DFT results

hydroxylated monoclinic HfO2(001), with 7.6 bridging OH per nm², band of the antisymmetric deformation of CH3 bonded to Si (6 modes per cell) at the reacting site after the step O-H* + SiMe3(NMe2) → O-SiMe3* + HNMe2, 1.1 nm² cell; rev-vdW-DF2 (remark: such values missed their lab check in r2SCAN+rVV10; the product may have lower forms); harmonic vibrational frequency (intensity-weighted average): 1415 cm⁻¹
an isolated pair of neutral Se and Hf atoms, lowest electronic state found, spin-unrestricted; scalar-relativistic ωB97M-V (remark: unlike r2SCAN's); twice the total spin projection (2S_z) at 0.9 Å: 0.00; twice the total spin projection (2S_z) at 1.3 Å: 2; twice the total spin projection (2S_z) at 1.4 Å: 0.00
pyrrole adsorbed on bare monoclinic WO3(001), coverage 0.92 × 10¹⁴ cm⁻², molecular state; rev-vdW-DF2//r2SCAN+rVV10; adsorption energy, defined as E(adsorbate/surface) − E(surface) − E(free adsorbate): -0.75 eV
a-Ga-Zn-O (cation ratio Ga:Zn = 1:5), Ga atom (bonded to 4 O at 1.79 to 1.95 Å), quenched sample no. 2, free of defects; DFT-r2SCAN (remark: such values missed their lab check; a learned potential made the glass); ⁷¹Ga QCC (C_Q): 29.7 MHz; quadrupole asymmetry parameter η: 0.71